DFT results

crystal  symmetry  system  functional  remark  result  lab value
Li$_4$TiO$_4$  Cmcm, orthorhombic  -  HSE06  -  theoretical band-gap energy 6.5 eV  -
Ti$_2$Cd$_4$N  P$\bar{3}$m1, trigonal  -  r2SCAN  -  ρ 7.81 g/cc; decomposition energy ΔE$_d$ (compound minus competing phases) 1 meV atom⁻¹; cohesive energy per atom 3.28 eV atom⁻¹; DOS at E$_F$ 0.37 per eV per atom  -
(2 1 1)-oriented MgAu$_2$ surface  I4/mmm, tetragonal  -  r2SCAN  -  surface energy 1.0 J m-2  -
α-ZnSO$_4$  -  -  HSE06  -  theoretical minimum vertical gap between the valence and conduction bands 6.25 eV; ρ 3.83 g/cc; decomposition energy ΔE$_d$ (compound minus competing phases) 27 meV atom⁻¹  density 3.8 g/cm³ (orthorhombic, 298 K)
Nb2TeBr3  P-1  (010) surface  r2SCAN+D4  -  WF 4.9 eV  -
Ru$_2$TiAl  I4/mmm, tetragonal  -  r2SCAN  -  shear modulus 101 GPa; modulus of elasticity 263 GPa  -
Sc$_3$ZrN  R$\bar{3}$m, rhombohedral  -  r2SCAN  the magnetic order is undecided  highest magnetic moment on any atom 0.43 μB; magnetic polarization J 0.05 T; absolute value of the spin polarization at E$_F$ 15 %; FM stabilisation energy against the most favourable competing order -5 meV per magnetic atom  -
HfTiSb  I4/mmm  (112) surface  r2SCAN  -  surface energy 1.4 J m-2  -
Ag$_3$In$_2$(PO$_4$)$_3$  Ia$\bar{3}$d, cubic  -  HSE06  -  theoretical band-gap energy 3.6 eV  -
(0 0 1)-oriented Cd$_{14}$TiTe$_{16}$ surface  P$\bar{4}$2$_1$m, tetragonal  -  r2SCAN+rVV10  -  surface energy 0.3 J m-2  -
MgBeI4  I222  (110) surface  r2SCAN+rVV10  -  surface energy 0.1 J m-2  -
HfTi$_2$O$_6$  I4$_1$/amd, tetragonal  -  HSE06  -  net magnetic moment μ 0.0 μ_B/atom  -
intermetallic TbCu4Ag(1 1 1) surface  F-43m  -  r2SCAN  -  surface energy 1.5 J m-2  -
TaNi4Be  R3m  (11-20) surface, no spin  r2SCAN  -  surface energy 2.7 J m-2  -
KScS$_2$  R$\bar{3}$m, rhombohedral  -  HSE06  -  theoretical band-gap energy 2.8 eV  -
(0 0 1)-oriented Zr$_3$As surface  P4/nmm, tetragonal  -  r2SCAN  -  WF 4.7 eV  -